{"formula": "delafossite silver aluminium oxide", "sg": "R3̄m", "case": "uniaxial [11̄00] strain of -1.5%", "xc": "PBEsol on HSE06 bands + SOC", "directionally averaged electron mobility at room temperature [cm2/V·s]": 97.27, "longitudinal electron mobility (parallel to stress, 300 K) [cm2/V·s]": 55.58, "average μ_e perpendicular to the stress direction at room temperature [cm2/V·s]": 118.1, "direction-averaged hole drift mobility at room temperature [cm2/V·s]": 16.21, "hole mobility along the stress direction at room temperature [cm2/V·s]": 22.41, "mean transverse hole mobility μ_h (⊥ loading axis, T = 300 K) [cm2/V·s]": 13.11}